formula; symmetry; system; method; Q_Bader(Ir), q = +2 [e]; Q_Bader(Ir), q = +1 [e]
InAl₃As₄; P4̄3m, cubic; Ir at the Al position, ordered phase of the alloy; r²SCAN; -0.18; -0.18